Mo(NMe2)4 adsorbed on Mo(110), with half a layer of O in threefold hollows (2×1), not dissociated, surface concentration 0.89E14 cm-2 / r2SCAN+rVV10 / shortest bond from adsorbate N to surface Mo: 2.34 angstrom / shortest bond from adsorbate Mo to surface O: 2.14 angstrom / largest change in Mo-N bond length on adsorption: 0.236 angstrom / largest change in C-N bond length on adsorption: 0.023 angstrom